With SCAN, we obtain for Hf₂MoWO₁₀ (hafnium molybdenum tungsten oxide) (Pm) an excess enthalpy over a mechanical mixture of Pm HfWO₅ and Pm HfMoO₅ of -0.218 meV atom⁻¹.